| Compound | Symmetry | Case | Functional | Quadrupole coupling eQVzz/h of ²⁷Al [MHz] | Net spin on the atom (in its Voronoi cell) [electrons] |
|---|---|---|---|---|---|
| wurtzite aluminum nitride | P63mc | substitutional Zn on the Al site paired with a N-site vacancy, charge +1, spin 1/2, about Cs symmetry, nucleus: Al with 4 N at 1.84 to 1.90 Å, 3.14 Å from the atom with the most spin | PBEsol on HSE06 geometries | -3.70 | 0.004 |
| α-Al2O3 | R-3c | C on Al's site next to Ga on Al's site, charge +2, spin 1/2, about C1 symmetry, nucleus: Al with 6 O at 1.86 to 2.02 Å, 2.02 Å from the atom with the most spin | PBEsol on HSE06 geometries | 3.50 | -0.004 |